Calculated properties

We ran rev-vdW-DF2 on Tl4SI2 (C2/m, no. 12) and found that its mean atomic volume is 35.9 Å3/atom. Experimentally, CsNiCl3 (P63/mmc) has an ordered moment of 1 μB (hexagonal, for Ni, 1.6 K). When CsNiCl3 (cesium nickel chloride) (P63/mmc, no. 194) is calculated with DFT-PBE, the maximum local moment m_max is 1.47 Bohr magnetons, the spontaneous magnetization is 0.00 T and the FM stabilisation energy against the most favourable competing order is -2 meV per magnetic atom. We ran r2SCAN+U on Cs5Rb2Fe2F11 (cesium rubidium iron fluoride) (Cmmm, no. 65) and found that its mean atomic volume is 21.3 Å3/atom. When V2Fe4ZnGe (vanadium iron zinc germanide) (P4/mmm, no. 123) is calculated with DFT-r2SCAN, the mean atomic volume is 12.0 Å3/atom. When BaMg2N2 (barium magnesium nitride) (P-3m1, no. 164) is calculated with DFT-r2SCAN, the calculated electronic band gap is 1.34 eV. When tetragonal CsPbCl3 is calculated with DFT-HSE06, the calculated electronic band gap is 2.94 eV. We ran DFT-r2SCAN on Ta5Ni4Os3 intermetallic (P4/mmm, no. 123) and found that its formation energy per atom is -0.34 eV/atom. When KCo2Te2 (potassium cobalt telluride) (Cmmm, no. 65) is calculated with DFT-r2SCAN, the net spin moment is 0.00 μB/atom. We ran DFT-PBE on HoCoGa5 intermetallic (P4/mmm, no. 123) and found that its mean atomic volume is 17.3 Å3/atom. When MgRuAs (magnesium ruthenium arsenide) (P4/nmm, no. 129) is calculated with DFT-r2SCAN, the ρ is 6.53 g/cc, the cohesive energy is 4.09 eV/atom and the electronic density of states at the Fermi level N(EF) is 0.639 per eV per atom. When Cu2BeSiS4 (I-4, no. 82) is calculated with DFT-HSE06, the calculated electronic band gap is 3.01 eV. We ran DFT-PBE on URh3Be2 (P6/mmm) and found that its calculated electronic band gap is 0.00 eV. We ran DFT-HSE06 on BeF2 (beryllium fluoride) (I-43m, no. 217) and found that its calculated smallest direct gap is 10.35 eV. We ran a learned potential, on a structure that the potential relaxed and DFT didn't on Zr2AlAs2 (zirconium aluminum arsenide) (P-3m1, no. 164) and found that its mean atomic volume of the structure optimised with a machine-learned potential and not with DFT is 20.84 Å3/atom, its energy of formation ΔEf from a machine-learned interatomic potential at the geometry optimized with that potential rather than DFT is -0.530 eV/atom and its MLP-predicted formation energy with respect to competing phases for a structure relaxed by the MLP only, without DFT is 546 meV/atom. When Mg2(PO4)F (I41/amd, no. 141) is calculated with r2SCAN+U, the mean atomic volume is 11.0 Å3/atom. We ran DFT-r2SCAN on CaLaYO4 (calcium lanthanum yttrium oxide) (Cmc21, no. 36) and found that its formation energy per atom is -3.58 eV/atom.